Calculated properties

r2SCAN predicts that a (101) slab of FeNiRh4Al2 (P4/mmm) (terminated by a half layer of FeNi, with 2 Rh beneath) has an outward relaxation of surface Ni atoms relative to the slab center of -0.16 Å and an outward relaxation of surface Fe atoms relative to the slab center of -0.16 Å.

r2SCAN+U gives a (010) slab of AlMoO4 (Cmmm) (O-terminated, with AlMoO2 beneath) an outward relaxation of surface O atoms relative to the slab center of -0.01 Å.

r2SCAN gives a (100) slab of Pd7Se2 (P21/c) (Pd-terminated, with Pd and Se beneath) an outward relaxation of surface Pd atoms relative to the slab center of -0.43 Å.

r2SCAN gives the (110) surface of CaHfSiO5 (C2/c) (ending in O over CaSiO, O and O) an outward relaxation of surface O atoms relative to the slab center of -0.15 Å.

r2SCAN+rVV10 gives the (001) surface of La4PtTe2S (P2/m) (ending in half a plane of Te over La) an outward relaxation of surface Te atoms relative to the slab center of -0.10 Å.

r2SCAN+rVV10 gives the (10-10) surface of CdI2-type MgI2 (P-3m1) (ending in I over Mg) an outward relaxation of surface I atoms relative to the slab center of 0.22 Å.

r2SCAN predicts that the (20-1) surface of Mn2Fe (C2/c) (ending in Mn over Fe, Mn and Mn) has an outward relaxation of surface Mn atoms relative to the slab center of 0.03 Å.

r2SCAN+rVV10 gives a (010) slab of Rb2TeSe2 (Cmc21) (Rb-terminated, with Rb and 2 Se beneath) an outward relaxation of surface Rb atoms relative to the slab center of -0.20 Å.

r2SCAN+rVV10 predicts that the (100) surface of SrSnP (P4/nmm) (ending in half a plane of SrSnP over SrSnP) has an outward relaxation of surface Sr atoms relative to the slab center of -0.16 Å, an outward relaxation of surface Sn atoms relative to the slab center of -0.22 Å and an outward relaxation of surface P atoms relative to the slab center of -0.04 Å.

r2SCAN predicts that a (110) slab of Ca3Ni4Si4 (I-43m) (terminated by a half layer of Ca, with Si beneath) has an outward relaxation of surface Ca atoms relative to the slab center of -0.14 Å.

r2SCAN predicts that a (10-11) slab of GdTi6Sn4 (R-3m) (terminated by a half layer of Gd, with TiSn beneath) has an outward relaxation of surface Gd atoms relative to the slab center of -0.29 Å.

r2SCAN+U gives a (110) slab of CaNiSi2O6 clinopyroxene (terminated by O (out of SiO2), with SiO (out of SiO2) and O beneath) an outward relaxation of surface O atoms relative to the slab center of -0.39 Å.

r2SCAN predicts that a (101) slab of SrMgGe (Pnma) (SrGe-terminated, with Sr beneath) has an outward relaxation of surface Ge atoms relative to the slab center of -0.15 Å and an outward relaxation of surface Sr atoms relative to the slab center of 0.17 Å.

r2SCAN predicts that a (100) slab of AuIn2 (P21/m) (In-terminated, with In and Au beneath) has an outward relaxation of surface In atoms relative to the slab center of 0.05 Å.

r2SCAN gives a (001) slab of YCr2Si2 (I4/mmm) (terminated by a half layer of Y, with Si beneath) an outward relaxation of surface Y atoms relative to the slab center of -0.26 Å.

r2SCAN predicts that a (110) slab of Ba2CuF6 (Cmce) (F-terminated, with Ba beneath) has an outward relaxation of surface F atoms relative to the slab center of -0.32 Å.

r2SCAN+rVV10 gives a (120) slab of Ba(OH)2·H2O (Pmc21) (H-terminated, with a half layer of O2H2, a half layer of O2H2, O, Ba, H and H beneath) an outward relaxation of surface H atoms relative to the slab center of -0.49 Å.

r2SCAN+U gives a (110) slab of AgCoPtO4 (Imma) (terminated by a half layer of Ag, with O beneath) an outward relaxation of surface Ag atoms relative to the slab center of -0.27 Å.

r2SCAN+rVV10 predicts that a (102) slab of ordered Mg0.5Hg0.25Zn0.25Se (I-42m) (Mg2HgZnSe4-terminated, with Mg2HgZnSe4 beneath) has an outward relaxation of surface Se atoms relative to the slab center of 0.17 Å, an outward relaxation of surface Mg atoms relative to the slab center of -0.46 Å, an outward relaxation of surface Zn atoms relative to the slab center of -0.51 Å and an outward relaxation of surface Hg atoms relative to the slab center of -0.52 Å.

r2SCAN gives a (112) slab of Y4Hf3O12 (P-1) (O-terminated, with O and 4 O beneath) an outward relaxation of surface O atoms relative to the slab center of -0.38 Å.

r2SCAN predicts that a (010) slab of SrGa2S4 (Cccm) (terminated by a half layer of Sr, with S beneath) has an outward relaxation of surface Sr atoms relative to the slab center of -0.57 Å.

r2SCAN predicts that the (0001) surface of CsK2 (P63/mmc) (ending in half a plane of K over Cs) has an outward relaxation of surface K atoms relative to the slab center of -0.14 Å.

r2SCAN gives a (100) slab of HfIn (P4/mmm) (terminated by a half layer of In, with Hf beneath) an outward relaxation of surface In atoms relative to the slab center of -0.07 Å.

r2SCAN gives a (01-12) slab of GdCuO2 (R-3m) (O-terminated, with GdCu beneath) an outward relaxation of surface O atoms relative to the slab center of -0.17 Å.

r2SCAN gives a (111) slab of FeNi2Rh (P4/mmm) (FeNi2Rh-terminated, with FeNi2Rh beneath) an outward relaxation of surface Fe atoms relative to the slab center of -0.07 Å, an outward relaxation of surface Ni atoms relative to the slab center of -0.07 Å and an outward relaxation of surface Rh atoms relative to the slab center of 0.00 Å.

r2SCAN predicts that a (100) slab of B2 TiCo (Pm-3m) (terminated by a half layer of Co, with Ti beneath) has an outward relaxation of surface Co atoms relative to the slab center of -0.26 Å.

r2SCAN predicts that a (11-20) slab of 21R-SiC (SiC-terminated, with SiC beneath) has an outward relaxation of surface Si atoms relative to the slab center of -0.24 Å and an outward relaxation of surface C atoms relative to the slab center of -0.02 Å.

r2SCAN+rVV10 predicts that a (10-1) slab of MnTe2S6 (C2/m) (S-terminated, with Te beneath) has an outward relaxation of surface S atoms relative to the slab center of 0.02 Å.

r2SCAN+rVV10 gives the (010) surface of NH4Sn(SO4)F (P21/c) (ending in SnO over SO) an outward relaxation of surface Sn atoms relative to the slab center of -0.11 Å and an outward relaxation of surface O atoms relative to the slab center of -0.02 Å.

r2SCAN predicts that a (11-21) slab of BaAu5 (P6/mmm) (terminated by a half layer of Au, with BaAu4 beneath) has an outward relaxation of surface Au atoms relative to the slab center of -0.54 Å.

r2SCAN predicts that a (001) slab of YbNi2Ge2 (I4/mmm) (terminated by a half layer of Yb, with Ge beneath) has an outward relaxation of surface Yb atoms relative to the slab center of -0.38 Å.

r2SCAN gives a (001) slab of FeB-type YCu (YCu-terminated, with YCu beneath) an outward relaxation of surface Cu atoms relative to the slab center of -0.18 Å and an outward relaxation of surface Y atoms relative to the slab center of -0.11 Å.